Computed values

We ran r²SCAN+rVV10 on a C atom (in C8H10O2Ru; bonded to 2 H, C and Ru; one of 2 alike) of the adsorbed product of the step Ru(dmbd)(CO)3 → Ru(dmbd)(CO)2* + CO* (dmbd = 2,3-dimethylbutadiene) on pristine Ta(110) (coverage 0.81 per nm²) (remark: the product may have lower forms) and found that its C–H bond length is 1.08 angstrom, its d(C–C) is 1.42 angstrom, its C–Ru bond length is 2.26 angstrom and its z coordinate relative to the highest non-hydrogen atom of the slab without adsorbate is 3.5 angstrom.

We ran a collision-limit estimate on ωB97M-V//PBE0-D3(BJ) on the gas-phase reaction VO(OtBu)3 → VO(OtBu)2 + OtBu (remark: not checked against measurements; unsure, as CCSD(T) disagrees) and found that its upper limit of log10 k∞ (k∞ in s⁻¹) at 200 °C is -16.1, its upper limit of log10 k∞ (k∞ in s⁻¹) at 300 °C is -9.4 and its upper limit of log10 k∞ (k∞ in s⁻¹) at 400 °C is -4.7.

When Al SIA diffusion along the Σ3(112)[1-10] STGB of CsCl-type RuAl is calculated with DFT-r2SCAN (remark: not checked against measurements; the defect's lowest form includes an antisite, and might come apart), the segregation energy referenced to the identical defect in bulk RuAl (negative values favor segregation) is -0.94 eV.

When N on O's site next to interstitial F in InGaZnO4 (P2/m) (with its cations ordered, in its lowest form at each charge) is calculated with DFT-r2SCAN (remark: the pair may not be bound; not checked against measurements), the P_min (q = -2, E_F at VBM), lowest principal value of the elastic dipole tensor P_ij (P > 0 for expansion) is 2.3 eV, the middle eigenvalue of the elastic dipole tensor, charge state -2, E_F at the valence band maximum (positive for lattice expansion) is 10.7 eV and the highest elastic dipole principal value for the defect with charge -2, Fermi level at the top of the valence band (expansion positive) is 15.1 eV.